Computed values

With revPBE, we obtain for the (001) face-centered cubic titanium surface (14.2 Å thick film) a density of states N(E) averaged over approximately EF ± 0.2 eV of 2.018 states/eV per atom.

With LDA, we obtain for the (010) surface of Pt2S2SeTe (Cm) (5.6 Å film) a WF of 5.57 eV.

Calculations on a (001) film of TiAu2 (about 13 Å thick, with Pd for the outermost Au) with PBEsol (remark: doubtful) yield a spin polarisation near the Fermi level of 12.58 %.

With PBEsol, we obtain for the (110) surface of Pt2Mo-type VNi2 (Immm) (6.1 Å film) a surface formation energy of 2.55 J m-2.

Calculations on a neutral Hg vacancy in PtHg4 (Im-3m) (25-atom cell, Hg-rich) with PET-OMat-S (machine-learned potential) yield a formation energy E_f of 0.28 eV.

Calculations on HfSSe (P3m1) with PBE+D3(BJ) yield a unit cell dimension a of 3.655 Å and a unit-cell edge length c of 29.62 Å.

Calculations on Sb substituting for As (site 1 of 4) in In5PAs4 (Cm) (1 in 12) with PBEsol0 yield a calculated widest DOS gap near the Fermi level EF of 1.035 eV and a calculated HOMO-LUMO gap of 1.035 eV.

With r²SCAN, we obtain for iron replacing indium (Fe_In) in indium antimonide-I (1 out of 16) a unit cell dimension a of 6.522 Å, an average of the 4 shortest interatomic distances from the doping site of 2.643 Å and an atomic volume change ΔΩ/Ω0 of -1.732 %.